Computed values

gaseous C3F3⁺ (singlet, cation of: trifluoropropargyl radical) was studied in ωB97X-D3(BJ), where its lowest F Hirshfeld atomic charge equals 0.10 e, its highest Hirshfeld charge on any F atom equals 0.14 e, its lowest C Hirshfeld atomic charge equals -0.05 e and its highest Hirshfeld charge on any C atom equals 0.40 e.

the elementary step SiH3N(CH3)2* → SiH2N(CH3)2* + H* on the Ni-terminated (100) surface of δ-Ni2Si (axes b < a < c) was studied in RPBE//rev-vdW-DF2 (remark: not checked against measurements), where its reaction energy E_rxn, non-interacting separate adsorbates equals -0.50 eV.